Calculated properties

Q: What does SCAN give for In3Ag2Co2Sb3 (P3m1)?
A: The N(E) within ~0.2 eV of E_F is 0.501 states/eV per atom.

Task: estimate the r²SCAN result for Sr4AuCd3 (Pmm2).
Answer: N(E) within ~0.2 eV of E_F 0.795 states/eV per atom

Q: What does optB86b-vdW give for AlB2 (P6/mmm) (+2% uniaxial strain along [11-20])?
A: The N(E) within ~0.2 eV of E_F is 0.125 states/eV per atom, the strain energy E_s is 5.514 meV per atom and the stress along the uniaxial loading direction (positive for tension) is 10.35 GPa.

Q: What does LDA (VWN) give for tetragonal W2CrMo (No. 123)?
A: The N(E) within ~0.2 eV of E_F is 0.578 states/eV per atom and the average Fermi velocity is 5.233 10⁵ m/s.